DFT results

Formula & System & Method & Remark & Bader charge of the Au atom (defect charge +2) [e] \\
\hline
3C-silicon carbide & Au in an interstitial position (Au_i) & r²SCAN & the guest may have taken a host atom's site & -0.06 \\